Simulation summary

LaB2 in P6/mmm was studied in optB88-vdW (remark: without LO-TO splitting), where its highest zone-center phonon frequency equals 589 cm-1.
HfSnO4 in P4/mmm was studied in DFT (LDA) (remark: without LO-TO splitting), where its highest zone-center phonon frequency equals 671 cm-1.
Within SevenNet-0 (machine-learned potential), Ge2ZrTiO6 in Pmm2 (remark: without LO-TO splitting) is found to have a highest zone-center phonon frequency of 884 cm-1.
In4Te2SeS in P3m1 was studied in PET-OMat-S+D3(BJ) (machine-learned potential) (remark: without LO-TO splitting), where its highest zone-center phonon frequency equals 231 cm-1.
Within DFT (LDA), Na2Zn in I4/mcm (remark: doubtful: it relaxed to a cell whose proportions differ from the given one's by over 8%; without LO-TO splitting) is found to have a highest zone-center phonon frequency of 263 cm-1.
KLiTaNbO6 in C2 was studied in DFT (PBE) (remark: without LO-TO splitting), where its highest zone-center phonon frequency equals 749 cm-1.
A sheet of Sc2Se2Te (both in-plane lattice constants changed by +2.4%) was studied in DFT (r2SCAN) (remark: without LO-TO splitting), where its highest zone-center phonon frequency equals 258 cm-1.
Within EAM (force field), CsCl-type nickel monoaluminide (uniaxial strain ε = +1.2% along [001]) (remark: without LO-TO splitting) is found to have a highest zone-center phonon frequency of 324 cm-1.
Cd2STe in P-4m2 (+0.5% biaxial strain in the (110) plane) was studied in PET-OMat-S (machine-learned potential) (remark: without LO-TO splitting), where its highest zone-center phonon frequency equals 220 cm-1.
Within DFT (PBEsol), HfZrTi2O8 in Pmm2 (+3.6% [001] uniaxial strain, lateral dimensions fixed) (remark: without LO-TO splitting) is found to have a highest zone-center phonon frequency of 660 cm-1.
Within DFT (PBE), L12 Pd3Sn (uniaxial strain ε = +1% along [111]) (remark: without LO-TO splitting) is found to have a highest zone-center phonon frequency of 187 cm-1.
AlB2N3 in P63/mmc was studied in PBE+D3(BJ) (remark: without LO-TO splitting), where its highest zone-center phonon frequency equals 1418 cm-1.